Simulation summary

r2SCAN+rVV10 gives the etch step (*O)2SiF2 + HF(g) → (*O)SiF3 + *OH (HF breaking the Si-O back bond, with a neighbouring group of the surface as the proton's relay; once the site has reacted with 1 HF) on α-cristobalite SiO₂(101) with a surface NH₂ density of 4.9 nm⁻² (simulation box with 1.63 nm² in-plane area) (remark: the surface is metastable, as it has a lower form; charges from the smooth valence density) a sum of the Bader charges of the atoms from the gas phase (products adsorbed) of -0.37 e.